DFT results

crystal & space group & case & theory & computed energy gap [eV] & expt. \\
\hline
Ti3MoIr & Cmcm & (001) surface, 6.6 Å film & MS0 & 0.00 & - \\
Ag2Ba4O(100) surface & No. 11 & 14.6 Å thick film & HSE06 hybrid DFT & 0.00 & - \\
WMo2S6 & Cm & sheet, 2 layers & HSE06+D3(BJ) & 1.65 & - \\
CsKPdH4 & I-4m2 & (100) surface, 15.2 Å film & HSE06 hybrid DFT & 3.65 & - \\
Ag2F8PdSn(110) surface & No. 2 & 7.5 Å thick film & HSEsol & 3.04 & - \\
lithium metagallate & No. 160 & - & HSE06 hybrid DFT & 2.52 & LiGaO2 (orthorhombic, Pna21): band gap = 5.6 eV \\
Hf3C & P6322 & - & r2SCAN meta-GGA & 0.00 & - \\
Rb2TeO2F4 & I4/m & (101) surface, 10.2 Å film & HSE06 hybrid DFT & 5.47 & - \\
Ag5Au4In & - & (100)-oriented slab, about 7 Å thick, orientation given in the ordered crystal's axes, with lithium in place of the outermost silver & TM & 0.00 & - \\
Cu2Mg2Sn2Sr & No. 166 & - & TM & 0.00 & - \\
tetragonal molybdenum(IV) oxide(101) surface & - & 10.4 Å thick film & vdW-DF2 & 0.00 & - \\
ordered Zr0.5Ti0.5B2(11-20) surface & No. 191 & 6.2 Å thick film & DFT-LDA & 0.00 & - \\